DFT results

Crystal & Symmetry & System & Theory & Result \\
\hline
tetragonal CoCuIn & I4mm, no. 107 & under 12 GPa & HSE06 & electronic density of states near the Fermi level (within about 0.2 eV) 0.254 states/eV per atom; average v$_{F}$ 8.073 10⁵ m/s \\
tetragonal YUBi$_{2}$ & P4/mmm, no. 123 & - & HSEsol & electronic density of states near the Fermi level (within about 0.2 eV) 0.571 states/eV per atom; spin polarization near the Fermi level 69.56 %; largest local spin magnetic moment μ$_{spin}$ 2.467 μB \\
FePd5 & P4/mmm & - & AM05 & electronic density of states near the Fermi level (within about 0.2 eV) 1.320 states/eV per atom; spin polarization near the Fermi level -19.43 %; largest local spin magnetic moment μ$_{spin}$ 3.011 μB \\
orthorhombic La$_{2}$Cd$_{6}$SiGe & Amm2, no. 38 & - & r2SCAN+SOC & electronic density of states near the Fermi level (within about 0.2 eV) 0.261 states/eV per atom \\
rhombohedral In$_{3}$Te$_{4}$ & R$\bar{3}$m, no. 166 & under uniaxial strain of +1.5% in the [0001] direction & HSE06+D3(BJ) & electronic density of states near the Fermi level (within about 0.2 eV) 0.182 states/eV per atom; strain energy per atom 0.853 meV/atom; uniaxial stress (tension positive) 0.602 GPa \\
monoclinic CsCuAs & C2/m, no. 12 & (100)-plane biaxial strain: -0.5% & LDA & electronic density of states near the Fermi level (within about 0.2 eV) 0.704 states/eV per atom \\
tetragonal Ti$_{4}$TaC$_{5}$ & I4/m, no. 87 & under 5 GPa & LDA & electronic density of states near the Fermi level (within about 0.2 eV) 0.222 states/eV per atom \\
trigonal Nb$_{2}$Co$_{4}$Al$_{3}$ & P$\bar{3}$m1, no. 164 & - & HSE06 & electronic density of states near the Fermi level (within about 0.2 eV) 0.265 states/eV per atom; spin polarization near the Fermi level 43.91 %; largest local spin magnetic moment μ$_{spin}$ 1.837 μB \\
monoclinic Zr$_{2}$Nb$_{2}$Si$_{3}$ & C2/m, no. 12 & - & r2SCAN & electronic density of states near the Fermi level (within about 0.2 eV) 0.401 states/eV per atom \\
Ti3Sn & Cmcm & -1.5% biaxial strain in the (001) plane & AM05 & electronic density of states near the Fermi level (within about 0.2 eV) 0.935 states/eV per atom; strain energy per atom 6.731 meV/atom; mean in-plane stress (negative in compression) -3.947 GPa \\
monoclinic CrRu$_{2}$ & C2/m, no. 12 & (001)-plane biaxial strain: +2.4% & revTPSS & electronic density of states near the Fermi level (within about 0.2 eV) 1.065 states/eV per atom \\
tetragonal Gd$_{2}$Zn$_{2}$In & P4/mbm, no. 127 & in the unit cell of Gd$_{2}$Cu$_{2}$In & HSE12s & electronic density of states near the Fermi level (within about 0.2 eV) 0.505 states/eV per atom; spin polarization near the Fermi level -4.42 %; largest local spin magnetic moment μ$_{spin}$ 7.299 μB \\
tetragonal NbRu$_{2}$Pt & P4/mmm, no. 123 & - & LDA & electronic density of states near the Fermi level (within about 0.2 eV) 0.823 states/eV per atom; average v$_{F}$ 4.496 10⁵ m/s \\
Ca2Al3Ga5 & Amm2 & +1% biaxial strain in the (010) plane & BLYP & electronic density of states near the Fermi level (within about 0.2 eV) 0.226 states/eV per atom \\
tetragonal Pt$_{2}$AgCu$_{2}$ & I4mm, no. 107 & - & r2SCAN & electronic density of states near the Fermi level (within about 0.2 eV) 0.631 states/eV per atom \\
hexagonal FeAl$_{6}$Ge$_{2}$ & P$\bar{6}$2m, no. 189 & - & r2SCAN+SOC & electronic density of states near the Fermi level (within about 0.2 eV) 0.271 states/eV per atom \\